Computed values

1. ordered HgSe₀.₅Te₀.₅ [#156], +3% uniaxial strain along [11-20], other dimensions held: HSE06 (remark: doubtful: the gap is so narrow that the bands may be crossed or inverted) theoretical minimum direct band gap 0.077 eV
2. AlGaN₃Y [#44], +2.4% biaxial strain in the (001) plane: HSE06@PBE theoretical minimum direct band gap 2.440 eV
3. dolomite-type C₂CdMgO₆ [#148], -1.5% biaxial strain in the (0001) plane: RPBE theoretical minimum direct band gap 4.657 eV
4. RbMnSb [P4/nmm]: PBE+U theoretical minimum direct band gap 0.985 eV